compound	space group	functional	E_form [eV/atom]
Ag3 Au1	P-6m2, hexagonal	rSCAN	-0.02